Calculated properties

G0W0@r²SCAN gives K3BaNb4O12 [Im-3m] a G0W0 quasiparticle lifetime of electrons 2 eV above the Fermi level of 1.55 fs, a mean free path for inelastic scattering of 2 eV electrons at the G0W0 level of 0.7 nm and a mean free path for inelastic scattering of 5 eV electrons at the G0W0 level of 1.6 nm.

G0W0@r²SCAN predicts that Zr5Si2Sb2 [Cmce, no. 64] has a G0W0 quasiparticle lifetime of electrons 2 eV above the Fermi level of 6.3 fs, a mean free path for inelastic scattering of 2 eV electrons at the G0W0 level of 2.0 nm, a mean free path for inelastic scattering of 5 eV electrons at the G0W0 level of 0.3 nm, a G0W0 quasiparticle lifetime of holes 2 eV below the Fermi level of 7.6 fs and an inelastic mean free path (IMFP) of 2 eV holes from G₀W₀ of 1.2 nm.

G0W0@r²SCAN gives the Pd-Au compound Pd4Au [Immm, no. 71] a G0W0 quasiparticle lifetime of electrons 2 eV above the Fermi level of 7.0 fs, a mean free path for inelastic scattering of 2 eV electrons at the G0W0 level of 8.4 nm, a mean free path for inelastic scattering of 5 eV electrons at the G0W0 level of 2.9 nm, a G0W0 quasiparticle lifetime of holes 2 eV below the Fermi level of 1.6 fs and an inelastic mean free path (IMFP) of 2 eV holes from G₀W₀ of 0.5 nm.

G0W0@r²SCAN gives the Li-Mg-Sn compound Li6MgSn2 [Pnnm, no. 58] a G0W0 quasiparticle lifetime of electrons 2 eV above the Fermi level of 9.5 fs, a mean free path for inelastic scattering of 2 eV electrons at the G0W0 level of 5.1 nm, a mean free path for inelastic scattering of 5 eV electrons at the G0W0 level of 1.3 nm, a G0W0 quasiparticle lifetime of holes 2 eV below the Fermi level of 5.8 fs and an inelastic mean free path (IMFP) of 2 eV holes from G₀W₀ of 3.0 nm.

G0W0@r²SCAN gives ZrRhGe [Pnma] a G0W0 quasiparticle lifetime of electrons 2 eV above the Fermi level of 6.2 fs, a mean free path for inelastic scattering of 2 eV electrons at the G0W0 level of 1.5 nm, a mean free path for inelastic scattering of 5 eV electrons at the G0W0 level of 0.5 nm, a G0W0 quasiparticle lifetime of holes 2 eV below the Fermi level of 5.5 fs and an inelastic mean free path (IMFP) of 2 eV holes from G₀W₀ of 1.0 nm.

G0W0@r²SCAN gives rock-salt zirconium nitride [Fm-3m, no. 225] a G0W0 quasiparticle lifetime of electrons 2 eV above the Fermi level of 7.7 fs, a mean free path for inelastic scattering of 2 eV electrons at the G0W0 level of 7.2 nm, a mean free path for inelastic scattering of 5 eV electrons at the G0W0 level of 1.6 nm, a G0W0 quasiparticle lifetime of holes 2 eV below the Fermi level of 6.2 fs and an inelastic mean free path (IMFP) of 2 eV holes from G₀W₀ of 5.7 nm.

G0W0@r²SCAN gives the Pt-Cu-Al compound Pt4Cu5Al [P-1, no. 2] a G0W0 quasiparticle lifetime of electrons 2 eV above the Fermi level of 13.0 fs, a mean free path for inelastic scattering of 2 eV electrons at the G0W0 level of 11.4 nm, a mean free path for inelastic scattering of 5 eV electrons at the G0W0 level of 2.3 nm, a G0W0 quasiparticle lifetime of holes 2 eV below the Fermi level of 4.3 fs and an inelastic mean free path (IMFP) of 2 eV holes from G₀W₀ of 0.5 nm.

G0W0@r²SCAN gives ordered Hf0.5Zr0.5S [R-3m, no. 166] a G0W0 quasiparticle lifetime of electrons 2 eV above the Fermi level of 4.0 fs, a mean free path for inelastic scattering of 2 eV electrons at the G0W0 level of 2.2 nm, a mean free path for inelastic scattering of 5 eV electrons at the G0W0 level of 1.0 nm, a G0W0 quasiparticle lifetime of holes 2 eV below the Fermi level of 4.8 fs and an inelastic mean free path (IMFP) of 2 eV holes from G₀W₀ of 4.3 nm.

G0W0@r²SCAN gives B19 WIr [Pmma, no. 51] a G0W0 quasiparticle lifetime of electrons 2 eV above the Fermi level of 11.3 fs, a mean free path for inelastic scattering of 2 eV electrons at the G0W0 level of 4.7 nm, a mean free path for inelastic scattering of 5 eV electrons at the G0W0 level of 1.6 nm, a G0W0 quasiparticle lifetime of holes 2 eV below the Fermi level of 7.6 fs and an inelastic mean free path (IMFP) of 2 eV holes from G₀W₀ of 2.9 nm.

G0W0@r²SCAN predicts that A15 Nb3Os [Pm-3n, no. 223] has a G0W0 quasiparticle lifetime of electrons 2 eV above the Fermi level of 8.7 fs, a mean free path for inelastic scattering of 2 eV electrons at the G0W0 level of 3.1 nm, a mean free path for inelastic scattering of 5 eV electrons at the G0W0 level of 0.8 nm, a G0W0 quasiparticle lifetime of holes 2 eV below the Fermi level of 6.3 fs and an inelastic mean free path (IMFP) of 2 eV holes from G₀W₀ of 1.51 nm.

G0W0@r²SCAN gives sodium technetium arsenide (NaTc3As2) [C2/m, no. 12] a G0W0 quasiparticle lifetime of electrons 2 eV above the Fermi level of 7.7 fs, a mean free path for inelastic scattering of 2 eV electrons at the G0W0 level of 1.64 nm, a mean free path for inelastic scattering of 5 eV electrons at the G0W0 level of 1.0 nm, a G0W0 quasiparticle lifetime of holes 2 eV below the Fermi level of 5.2 fs and an inelastic mean free path (IMFP) of 2 eV holes from G₀W₀ of 1.1 nm.

G0W0@r²SCAN gives D022 vanadium trialuminide a G0W0 quasiparticle lifetime of electrons 2 eV above the Fermi level of 7.5 fs, a mean free path for inelastic scattering of 2 eV electrons at the G0W0 level of 3.0 nm, a mean free path for inelastic scattering of 5 eV electrons at the G0W0 level of 1.6 nm, a G0W0 quasiparticle lifetime of holes 2 eV below the Fermi level of 6.9 fs and an inelastic mean free path (IMFP) of 2 eV holes from G₀W₀ of 4.2 nm.

G0W0@r²SCAN predicts that the Sc-Ru-Ga compound Sc4Ru3Ga [R-3m, no. 166] has a G0W0 quasiparticle lifetime of electrons 2 eV above the Fermi level of 11.2 fs, a mean free path for inelastic scattering of 2 eV electrons at the G0W0 level of 2.6 nm, a mean free path for inelastic scattering of 5 eV electrons at the G0W0 level of 0.5 nm, a G0W0 quasiparticle lifetime of holes 2 eV below the Fermi level of 6.3 fs and an inelastic mean free path (IMFP) of 2 eV holes from G₀W₀ of 0.9 nm.

G0W0@r²SCAN predicts that the Sr-Ca-Ag compound SrCa2Ag [Cmcm, no. 63] (start: r²SCAN) has a G0W0 quasiparticle lifetime of electrons 2 eV above the Fermi level of 2.76 fs, a mean free path for inelastic scattering of 2 eV electrons at the G0W0 level of 0.7 nm, a G0W0 quasiparticle lifetime of holes 2 eV below the Fermi level of 1.9 fs, an inelastic mean free path (IMFP) of 2 eV holes from G₀W₀ of 0.9 nm and a mean free path for inelastic scattering of 5 eV electrons at the G0W0 level of 0.2 nm.

G0W0@r²SCAN gives tantalum molybdenum boride (TaMo2B2) [P4/mbm, no. 127] a G0W0 quasiparticle lifetime of electrons 2 eV above the Fermi level of 8.2 fs, a mean free path for inelastic scattering of 2 eV electrons at the G0W0 level of 2.5 nm, a mean free path for inelastic scattering of 5 eV electrons at the G0W0 level of 0.9 nm, a G0W0 quasiparticle lifetime of holes 2 eV below the Fermi level of 12.6 fs and an inelastic mean free path (IMFP) of 2 eV holes from G₀W₀ of 5.3 nm.

G0W0@r²SCAN predicts that HfSiAs [P4/nmm, no. 129] has a G0W0 quasiparticle lifetime of electrons 2 eV above the Fermi level of 14.6 fs, a mean free path for inelastic scattering of 2 eV electrons at the G0W0 level of 7.6 nm, a mean free path for inelastic scattering of 5 eV electrons at the G0W0 level of 1.62 nm, a G0W0 quasiparticle lifetime of holes 2 eV below the Fermi level of 7.1 fs and an inelastic mean free path (IMFP) of 2 eV holes from G₀W₀ of 2.6 nm.

G0W0@r²SCAN gives scandium cobalt carbide (Sc3CoC4) [Immm, no. 71] a G0W0 quasiparticle lifetime of electrons 2 eV above the Fermi level of 5.8 fs, a mean free path for inelastic scattering of 2 eV electrons at the G0W0 level of 2.01 nm, a mean free path for inelastic scattering of 5 eV electrons at the G0W0 level of 0.5 nm, a G0W0 quasiparticle lifetime of holes 2 eV below the Fermi level of 3.4 fs and an inelastic mean free path (IMFP) of 2 eV holes from G₀W₀ of 0.6 nm.

G0W0@r²SCAN gives ZrBe2 [P6/mmm] a G0W0 quasiparticle lifetime of electrons 2 eV above the Fermi level of 4.2 fs, a mean free path for inelastic scattering of 2 eV electrons at the G0W0 level of 2.5 nm, a mean free path for inelastic scattering of 5 eV electrons at the G0W0 level of 1.0 nm, a G0W0 quasiparticle lifetime of holes 2 eV below the Fermi level of 1.9 fs and an inelastic mean free path (IMFP) of 2 eV holes from G₀W₀ of 1.1 nm.

G0W0@r²SCAN gives CaNi4B [P6/mmm] a G0W0 quasiparticle lifetime of electrons 2 eV above the Fermi level of 6.8 fs, a mean free path for inelastic scattering of 2 eV electrons at the G0W0 level of 3.1 nm, a mean free path for inelastic scattering of 5 eV electrons at the G0W0 level of 0.8 nm, a G0W0 quasiparticle lifetime of holes 2 eV below the Fermi level of 1.9 fs and an inelastic mean free path (IMFP) of 2 eV holes from G₀W₀ of 0.3 nm.

G0W0@r²SCAN gives Lu2NiSn2 [C2/m] a G0W0 quasiparticle lifetime of electrons 2 eV above the Fermi level of 5.9 fs, a mean free path for inelastic scattering of 2 eV electrons at the G0W0 level of 2.0 nm, a mean free path for inelastic scattering of 5 eV electrons at the G0W0 level of 0.6 nm, a G0W0 quasiparticle lifetime of holes 2 eV below the Fermi level of 5.2 fs and an inelastic mean free path (IMFP) of 2 eV holes from G₀W₀ of 0.5 nm.

G0W0@r²SCAN predicts that Y3GeN2 [P6_3/mmc, no. 194] has a G0W0 quasiparticle lifetime of electrons 2 eV above the Fermi level of 6.3 fs, a mean free path for inelastic scattering of 2 eV electrons at the G0W0 level of 2.7 nm, a mean free path for inelastic scattering of 5 eV electrons at the G0W0 level of 0.8 nm, a G0W0 quasiparticle lifetime of holes 2 eV below the Fermi level of 9.7 fs and an inelastic mean free path (IMFP) of 2 eV holes from G₀W₀ of 2.5 nm.

G0W0@r²SCAN gives calcium ruthenium arsenide (CaRu2As2) [I4/mmm, no. 139] a G0W0 quasiparticle lifetime of electrons 2 eV above the Fermi level of 6.3 fs, a mean free path for inelastic scattering of 2 eV electrons at the G0W0 level of 4.0 nm, a mean free path for inelastic scattering of 5 eV electrons at the G0W0 level of 0.92 nm, a G0W0 quasiparticle lifetime of holes 2 eV below the Fermi level of 4.9 fs and an inelastic mean free path (IMFP) of 2 eV holes from G₀W₀ of 1.5 nm.

G0W0@r²SCAN gives Y5SiS4 [I4/m, no. 87] a G0W0 quasiparticle lifetime of electrons 2 eV above the Fermi level of 6.5 fs, a mean free path for inelastic scattering of 2 eV electrons at the G0W0 level of 3.8 nm, a mean free path for inelastic scattering of 5 eV electrons at the G0W0 level of 0.8 nm, a G0W0 quasiparticle lifetime of holes 2 eV below the Fermi level of 9.2 fs and an inelastic mean free path (IMFP) of 2 eV holes from G₀W₀ of 2.09 nm.

G0W0@r²SCAN gives Zr4CN [I4_1md, no. 109] a G0W0 quasiparticle lifetime of electrons 2 eV above the Fermi level of 5.5 fs, a mean free path for inelastic scattering of 2 eV electrons at the G0W0 level of 1.6 nm, a mean free path for inelastic scattering of 5 eV electrons at the G0W0 level of 0.4 nm, a G0W0 quasiparticle lifetime of holes 2 eV below the Fermi level of 3.6 fs and an inelastic mean free path (IMFP) of 2 eV holes from G₀W₀ of 0.9 nm.

G0W0@r²SCAN gives Mg2Pd [Fd-3m] a G0W0 quasiparticle lifetime of electrons 2 eV above the Fermi level of 8.2 fs, a mean free path for inelastic scattering of 2 eV electrons at the G0W0 level of 4.6 nm, a mean free path for inelastic scattering of 5 eV electrons at the G0W0 level of 1.1 nm, a G0W0 quasiparticle lifetime of holes 2 eV below the Fermi level of 9.7 fs and an inelastic mean free path (IMFP) of 2 eV holes from G₀W₀ of 2.7 nm.

G0W0@r²SCAN gives GaAl2C [P63/mmc] a G0W0 quasiparticle lifetime of electrons 2 eV above the Fermi level of 17.6 fs, a mean free path for inelastic scattering of 2 eV electrons at the G0W0 level of 21.1 nm, a mean free path for inelastic scattering of 5 eV electrons at the G0W0 level of 3.3 nm, a G0W0 quasiparticle lifetime of holes 2 eV below the Fermi level of 7.9 fs and an inelastic mean free path (IMFP) of 2 eV holes from G₀W₀ of 5.9 nm.

G0W0@r²SCAN gives the Cu-Al compound CuAl [Pm-3m, no. 221] a G0W0 quasiparticle lifetime of electrons 2 eV above the Fermi level of 11.5 fs, a mean free path for inelastic scattering of 2 eV electrons at the G0W0 level of 17.8 nm, a mean free path for inelastic scattering of 5 eV electrons at the G0W0 level of 4.4 nm, a G0W0 quasiparticle lifetime of holes 2 eV below the Fermi level of 16.8 fs and an inelastic mean free path (IMFP) of 2 eV holes from G₀W₀ of 17.8 nm.

G0W0@r²SCAN gives the Sc-Ga compound ScGa [Pm-3m, no. 221] a G0W0 quasiparticle lifetime of electrons 2 eV above the Fermi level of 3.15 fs, a mean free path for inelastic scattering of 2 eV electrons at the G0W0 level of 1.2 nm, a mean free path for inelastic scattering of 5 eV electrons at the G0W0 level of 0.5 nm, a G0W0 quasiparticle lifetime of holes 2 eV below the Fermi level of 6.3 fs and an inelastic mean free path (IMFP) of 2 eV holes from G₀W₀ of 4.6 nm.

G0W0@r²SCAN predicts that titanium lead carbide (Ti4PbC3) [P6_3/mmc, no. 194] has a G0W0 quasiparticle lifetime of electrons 2 eV above the Fermi level of 5.7 fs, a mean free path for inelastic scattering of 2 eV electrons at the G0W0 level of 1.4 nm, a mean free path for inelastic scattering of 5 eV electrons at the G0W0 level of 0.5 nm, a G0W0 quasiparticle lifetime of holes 2 eV below the Fermi level of 16.4 fs and an inelastic mean free path (IMFP) of 2 eV holes from G₀W₀ of 4.7 nm.

G0W0@r²SCAN gives the Cu-Zn-Ga compound CuZnGa4 [Pmma, no. 51] (start: r²SCAN) a G0W0 quasiparticle lifetime of electrons 2 eV above the Fermi level of 15.8 fs, a mean free path for inelastic scattering of 2 eV electrons at the G0W0 level of 19.4 nm, a G0W0 quasiparticle lifetime of holes 2 eV below the Fermi level of 13.8 fs, an inelastic mean free path (IMFP) of 2 eV holes from G₀W₀ of 12.6 nm and a mean free path for inelastic scattering of 5 eV electrons at the G0W0 level of 4.26 nm.

G0W0@r²SCAN predicts that YCo2B2C [I4/mmm, no. 139] (start: r²SCAN) has a G0W0 quasiparticle lifetime of electrons 2 eV above the Fermi level of 6.1 fs, a mean free path for inelastic scattering of 2 eV electrons at the G0W0 level of 3.0 nm, a G0W0 quasiparticle lifetime of holes 2 eV below the Fermi level of 1.8 fs, an inelastic mean free path (IMFP) of 2 eV holes from G₀W₀ of 0.38 nm and a mean free path for inelastic scattering of 5 eV electrons at the G0W0 level of 1.4 nm.

G0W0@r²SCAN gives the Y-Ag-Al compound Y2AgAl3 [R-3m, no. 166] a G0W0 quasiparticle lifetime of electrons 2 eV above the Fermi level of 4.5 fs, a mean free path for inelastic scattering of 2 eV electrons at the G0W0 level of 2.2 nm, a mean free path for inelastic scattering of 5 eV electrons at the G0W0 level of 0.6 nm, a G0W0 quasiparticle lifetime of holes 2 eV below the Fermi level of 4.3 fs and an inelastic mean free path (IMFP) of 2 eV holes from G₀W₀ of 2.2 nm.